Calculated properties

clean (111) facet of Cu, reaction AlHMe2 → AlHMe* + Me* (AlHMe2 = hydridodimethylaluminium), supercell area of 0.88 nm² / RPBE//r²SCAN+rVV10 (remark: r2SCAN+rVV10 missed its lab check on barriers) / activation barrier from the adsorbed state: 0.70 eV / energy of the transition state with respect to the separated reactants: 0.13 eV
H-terminated Si(001)-(2×1) apart from the reaction site, with one subsurface Ga atom directly below the reaction site, reaction Cl* + H* → HCl(g) (recombinative desorption) at the two atoms of one dimer (Si-Cl and Si-H), surface supercell of 2.36 nm² / HSE06-D3(BJ)//r²SCAN+rVV10 (remark: r2SCAN+rVV10 missed its lab check on barriers) / energy barrier: 2.09 eV / E_b,rev referenced to the adsorbed products: 0.19 eV / energetic span δE, max(E_j − E_i) with state j after state i, desorption included: 2.14 eV
(111)A-oriented GaAs with a clean 2×2 surface, reaction CBr4(g) → CBr3* + Br* (dissociative adsorption; CBr3 goes to the As atom and Br to the Ga atom) at two bonded surface atoms (bare Ga and bare As), surface supercell of 1.66 nm² / RPBE//r²SCAN+rVV10 (remark: r2SCAN+rVV10 missed its lab check on barriers) / activation energy from the adsorbed state: 0.16 eV / E_TS − E(separated reactants): 0.45 eV / overall energy barrier (largest rise from any state to a later one): 0.45 eV
clean (110) facet of Mo, reaction Mo(CO)6 → Mo(CO)6* (between the inhibitors) at a full inhibitor layer of butylamine (bound by BuNH2 → C4H10N* + ½ H2; 5.9 per nm²), less one molecule per cell,, supercell area of 1.54 nm² / r²SCAN+rVV10 (remark: not checked against measurements; its electronic state is in doubt; the top may be a constrained point on the way into the layer) / activation barrier from the adsorbed state: 1.58 eV
amorphous SiO2 surface with an OH density of 4.1 nm⁻², reaction CH3O3S* + H* → MeSO3H at a full inhibitor layer of methanesulfonic acid (bound by MeSO3H + OH* → CH3SO3* + H2O; 3.4 per nm²), supercell area of 1.45 nm² / rev-vdW-DF2//r²SCAN+rVV10 (remark: r2SCAN+rVV10 missed its lab check on layers' densities and losses; one patch of a glass that a learned potential made; the products lie above the transition state; the slab has a lower form) / energy barrier: 0.97 eV
β-Si3N4(0001) with 6.0 NH2 and 6.0 NH per nm², etch step (*N)2(*NH)SiF + H2O(g) → (*N)2SiF(OH)···*NH2 (H2O adding across the Si-N back bond (to *NH); biaxially strained by +2%), 1.56 nm² cell / RPBE//r²SCAN+rVV10 (remark: r2SCAN+rVV10 missed its lab check on barriers) / activation energy from the adsorbed state: 2.00 eV / energy of the transition state with respect to the infinitely separated reactants: 1.85 eV / E_a,rev: 0.68 eV
amorphous SiOₓ with x = 1.5 (modelled as Si44O66), reaction Si-Si + NH3 → Si-NH2 + H-Si of one molecule with one Si-Si bond, mean over 3 typical bonds / r²SCAN on r²SCAN+rVV10 geometries (remark: barely checked against measurements; the glass is a bond-switching model; probably about 0.2 eV too low, to judge by coupled cluster on molecules; many such bonds gave no path; at some sites it includes the molecule's move from another atom, where it may react more easily) / transition-state energy above the molecule's lowest state beside the bond: 3.08 eV
H/Ge(001)-(2×1), H-covered everywhere but the reaction site, reaction BH3(g) → BH2* + H* (dissociative adsorption; BH2 goes to the Sn atom and H to the Ge atom) at the two atoms of one dimer (bare Ge and bare Sn), surface supercell of 2.56 nm² / HSE06-D3(BJ)//r²SCAN+rVV10 (remark: r2SCAN+rVV10 missed its lab check on barriers) / activation energy from the adsorbed state: 0.20 eV / E_TS − E(separated reactants): -1.06 eV / E_a,rev: 0.39 eV